First-principles data

| compound | symmetry | system | functional | remark | result |
|---|---|---|---|---|---|
| FePtCo2Mn4Pd4 | P1 | 4 + 4 superlattice | DFT (PBEsol) | doubtful | density of states within about 0.4 eV of the Fermi energy 1.160 states/eV per atom; spin polarization near EF -10.45 %; largest local spin magnetic moment μ_spin 3.143 μ_B |
| HfZrRu2N4 | P2/m | - | DFT (r2SCAN) | - | theoretical density 10.39 g/cm^3; mean nearest-neighbour distance 2.190 Å; lattice parameter along the a axis 4.879 Å; length of lattice vector b 3.293 Å; lattice parameter c 5.703 Å; β (conventional cell) 112.9 degrees |